Computed values

## tetragonal Sn3O4 (P42/mbc, #135), temperature: 900, bands: hse06, carriers: holes, doping: 19
AMSET without the carriers' screening of phonons (r²SCAN's bands fitted to HSE06's, with spin-orbit coupling) results
S (AMSET, p = 10¹⁹ cm⁻³, T = 900 K): 542 μV/K
AMSET power factor S²σ at optimal hole doping at 900 K: 4.7 μW/(cm K²)
peak thermoelectric power factor (PF) for holes along the most favorable axis calculated with AMSET at 900 K: 4.7 μW/(cm K²)
thermoelectric power factor (PF) anisotropy ratio, best/worst axis, with hole doping optimized for the best axis (AMSET, T = 900 K): 1.0
peak p-type ZT at 900 K with an assumed lattice thermal conductivity: 0.36